Calculated properties

| Formula | Case | Functional | Remark | Surface density of contacts between the film's Ti and the electrode's Ag [per nm²] | Minimum Ti(film)–Ag(electrode) interatomic distance d_min [Å] | Average length of interfacial contacts between Ti atoms of the film and Ag atoms of the electrode [Å] | Surface density of contacts between the film's Zr and the electrode's Ag [per nm²] | Minimum Zr(film)–Ag(electrode) interatomic distance d_min [Å] | Average length of interfacial contacts between Zr atoms of the film and Ag atoms of the electrode [Å] |
|---|---|---|---|---|---|---|---|---|---|
| a shorted capacitor of tetragonal (P4mm) PbZr0.5Ti0.5O3 (001) between Ag(001) electrodes | 16 cation planes thick, ending in (Zr,Ti)O2 below and PbO above, ordered alloy, fcc Ag strained to fit the film, single domain, polarized away from the top interface, at the interface that the polarization points toward | r2SCAN+rVV10 | not checked against measurements; an interface reacted | 12.6 | 3.13 | 3.13 | 12.6 | 3.13 | 3.13 |